Simulation summary

| Crystal | Space group | Method | RPA energy of the ferromagnetic state relative to the most stable antiparallel order [meV per magnetic atom] |
|---|---|---|---|
| triclinic Fe7Si3O10(OH)8 | P1 | derived from the RPA on the spins' coupling (on r2SCAN+U's orbitals) | 25 |